DFT (r2SCAN) run on 4H-SiC (space group P63mc), Si on C's site next to interstitial O, 4H polytype, charge 0, on the C site with 4 Si at 1.89 Å (remark: such values missed their lab check; the frozen core may make Si's shifts 10 to 20% too large) finished: initial-state Si 2p core-level binding energy shift relative to the pristine crystal for an atom 3.3 Å from the defect center = 0.11 eV, initial-state Si 2p core-level binding energy shift relative to the pristine crystal for an atom 4.3 Å from the defect center = -0.26 eV